## galena (PbS), As at an interstitial site
DD-RSH-CAM results
distance from the As atom to its nearest neighbour, S (charge +1): 2.45 Å
distance from the As atom to its nearest neighbour, S (charge -1): 2.18 Å